Calculated properties

ZrSnS2Se2, sheet, +1% uniaxial strain along a shortest lattice vector / HSE03 (remark: doubtful) / CBM depth below vacuum: 6.19 eV
BiInSb2Te6, nanosheet, -1.2% biaxial strain in its plane / PBE+D3(BJ) (remark: doubtful) / CBM depth below vacuum: 4.51 eV
PbHgSe2, nanosheet, +1.5% biaxial strain in its plane / DFT-r2SCAN (remark: doubtful) / CBM depth below vacuum: 5.87 eV
ZrSSe, nanosheet, on the lattice of SnSSe / DFT-PBE (remark: doubtful) / CBM depth below vacuum: 5.13 eV